With DFT-r2SCAN, we obtain for Li3Zn4NbSe4S4 in P-4 a heat of formation of -1.0 eV atom⁻¹.

With DFT-r2SCAN, we obtain for CsTlZnB2O5 in P-1 a V/N of 16 Å3/atom.